Calculated properties

Task: estimate the r2SCAN on rescaled PBEsol geometries result for an isolated 1.19 nm thick (0001) slab of Co (P6_3/mmc) (6-atomic-layer slab, ordered Cl adsorption on the top side at a coverage of 9.6 × 10¹⁴ atoms/cm²) (remark: not checked against measurements; the adsorbed atoms are so close that they probably repel and overlap).
Answer: adsorption energy per Cl atom (against ½ Cl2, negative if bound, without zero-point energy) -1.00 eV